Crystal  Space group  System  Method  Remark  Result
orthorhombic rhodium silicide  No. 62  random distribution of silicon vacancies, 6% of Si sites, equivalent to 3.0 per 100 total lattice sites  r2SCAN on PBEsol geometries  -  g(EF), electronic density of states per atom at the Fermi level 0.35 states/(eV atom)
a-InGaZnO4 model prepared by cooling at 270 K/ps  -  O atom (bonded to 2 Ga and 1 Zn; 2.93 Å from the defect) at an O vacancy (charge +2; the missing O was bonded to 1 In, 1 Ga and 2 Zn; nearest metals Ga at 2.2 Å, In at 2.4 Å, Zn at 2.7 Å, Zn at 2.9 Å and Ga at 3.3 Å)  HSE06 on r2SCAN geometries  such values missed their lab check; a learned potential made the glass  electric quadrupole coupling constant C_Q of the O-17 nucleus 5.65 MHz
monoclinic zirconia  No. 14  Si–H defect pair (Si_{Zr}–H_{i}), charge -1, C1 symmetry, local vibrational mode: the highest of 6, mainly a stretch of Si-H  PBEsol at r2SCAN's lattice  -  harmonic frequency ω 2562 1/cm
isolated neutral Br–Cs diatomic system  -  lowest state found, E_int/Vnn, with Vnn the nuclear repulsion energy  scalar-relativistic r2SCAN  not checked against measurements  screening function of the repulsive pair potential at 2.2 Å 2.77e-05; screening function of the repulsive pair potential at 2.4 Å -0.000186; screening function of the repulsive pair potential at 2.6 Å -0.000322